Calculated properties

Calculations on the gas-phase reaction YCp3 + H2O → YCp2(OH) + CpH with transition-state theory on r²SCAN-D4//PBE0-D3(BJ) (remark: not checked against measurements; the saddle lies below the separated products; the barrier from the reactants' complex may be much higher) yield a log10 k_eff (s⁻¹) per molecule at 100 Pa co-reactant pressure and 200 °C of 3.7, a log10 k_eff (s⁻¹) per molecule at 100 Pa co-reactant pressure and 300 °C of 3.6 and a log10 k_eff (s⁻¹) per molecule at 100 Pa co-reactant pressure and 400 °C of 3.5.
With transition-state theory on ωB97M-V//PBE0-D3(BJ), we obtain for the gas-phase reaction VCp2 + NH3 → VCp(NH2) + CpH (remark: not checked against measurements; the saddle lies below the separated products; the barrier from the reactants' complex may be much higher) a log10 k_eff (s⁻¹) per molecule at 100 Pa co-reactant pressure and 200 °C of -14.6, a log10 k_eff (s⁻¹) per molecule at 100 Pa co-reactant pressure and 300 °C of -11.3 and a log10 k_eff (s⁻¹) per molecule at 100 Pa co-reactant pressure and 400 °C of -9.1.
With transition-state theory on CCSD(T)//PBE0-D3(BJ), we obtain for the gas-phase reaction PH2(tBu) + NH3 → PH(tBu)(NH2) + H2 (remark: not checked against measurements; the barrier from the reactants' complex may be much higher) a log10 k_eff (s⁻¹) per molecule at 100 Pa co-reactant pressure and 200 °C of -26.5, a log10 k_eff (s⁻¹) per molecule at 100 Pa co-reactant pressure and 300 °C of -21.5 and a log10 k_eff (s⁻¹) per molecule at 100 Pa co-reactant pressure and 400 °C of -18.0.
With transition-state theory on CCSD(T)//PBE0-D3(BJ), we obtain for the gas-phase reaction SiPh(OMe)3 + HF → SiF(OMe)3 + C6H6 (remark: not checked against measurements; the barrier from the reactants' complex may be much higher) a log10 k_eff (s⁻¹) per molecule at 100 Pa co-reactant pressure and 200 °C of -12.6, a log10 k_eff (s⁻¹) per molecule at 100 Pa co-reactant pressure and 300 °C of -10.1 and a log10 k_eff (s⁻¹) per molecule at 100 Pa co-reactant pressure and 400 °C of -8.2.
With transition-state theory on ωB97M-V//PBE0-D3(BJ), we obtain for the gas-phase reaction TaCl5 + H2S → TaCl4(SH) + HCl (remark: not checked against measurements; the barrier from the reactants' complex may be much higher) a log10 k_eff (s⁻¹) per molecule at 100 Pa co-reactant pressure and 200 °C of -1.0, a log10 k_eff (s⁻¹) per molecule at 100 Pa co-reactant pressure and 300 °C of -0.3 and a log10 k_eff (s⁻¹) per molecule at 100 Pa co-reactant pressure and 400 °C of 0.2.
With transition-state theory on r²SCAN-D4//PBE0-D3(BJ), we obtain for the gas-phase reaction Cr(Me-amd)3 + H2O → Cr(OH)(Me-amd)2 + HMe-amd (Me-amd: N,N'-dimethylacetamidinato) (remark: not checked against measurements; the saddle lies below the separated products; a lower saddle may have been missed; the barrier from the reactants' complex may be much higher) a log10 k_eff (s⁻¹) per molecule at 100 Pa co-reactant pressure and 200 °C of -1.6, a log10 k_eff (s⁻¹) per molecule at 100 Pa co-reactant pressure and 300 °C of -1.1 and a log10 k_eff (s⁻¹) per molecule at 100 Pa co-reactant pressure and 400 °C of -0.7.
With transition-state theory on CCSD(T)//PBE0-D3(BJ), we obtain for the gas-phase reaction SiHCl3 + H2O → SiHCl2(OH) + HCl (remark: not checked against measurements; the barrier from the reactants' complex may be much higher) a log10 k_eff (s⁻¹) per molecule at 100 Pa co-reactant pressure and 200 °C of -6.4, a log10 k_eff (s⁻¹) per molecule at 100 Pa co-reactant pressure and 300 °C of -4.8 and a log10 k_eff (s⁻¹) per molecule at 100 Pa co-reactant pressure and 400 °C of -3.7.
Calculations on the gas-phase reaction Ge(OiPr)4 + HF → GeF(OiPr)3 + iPrOH with transition-state theory on ωB97M(2)//PBE0-D3(BJ) (remark: not checked against measurements; the barrier from the reactants' complex may be much higher) yield a log10 k_eff (s⁻¹) per molecule at 100 Pa co-reactant pressure and 200 °C of -0.3, a log10 k_eff (s⁻¹) per molecule at 100 Pa co-reactant pressure and 300 °C of 0.3 and a log10 k_eff (s⁻¹) per molecule at 100 Pa co-reactant pressure and 400 °C of 0.7.